Ti4NbGa3(100) slab in I4/mcm, tetragonal, 10.1 Å film
functional: DFT-r2SCAN
N(E) within ~0.2 eV of EF: 0.606 states/eV per atom
spin polarization near the Fermi level: 8.51 %
maximum local spin moment: 1.104 Bohr magnetons

MoVSe4 in Pm, monoclinic, ultrathin sheet, 1 layer
functional: TM
N(E) within ~0.2 eV of EF: 0.625 states/eV per atom

Mn2IrSi(110) slab in F-43m, cubic, 6.1 Å film
functional: DFT-HSE06
N(E) within ~0.2 eV of EF: 0.282 states/eV per atom
spin polarization near the Fermi level: 4.82 %
maximum local spin moment: 4.142 Bohr magnetons

MoIr in P4/mmm, (110) surface, 7.7 Å film
functional: DFT-PBEsol
N(E) within ~0.2 eV of EF: 1.021 states/eV per atom

RuRh2Pt in P4mm
functional: DFT (LDA)
N(E) within ~0.2 eV of EF: 1.192 states/eV per atom
mean magnitude of the group velocity on the Fermi surface: 4.325 10⁵ m/s

BaCuGa2(001) slab in Cmcm, orthorhombic, 10.6 Å film
functional: DFT-PBEsol
N(E) within ~0.2 eV of EF: 0.592 states/eV per atom

PdIn2(010) slab in Fddd, orthorhombic, 4.9 Å film
functional: DFT-PBEsol
N(E) within ~0.2 eV of EF: 0.595 states/eV per atom

Zr4CoPd(101) slab in P4/mcc, tetragonal, 4.1 Å film
functional: DFT-PBEsol
N(E) within ~0.2 eV of EF: 1.267 states/eV per atom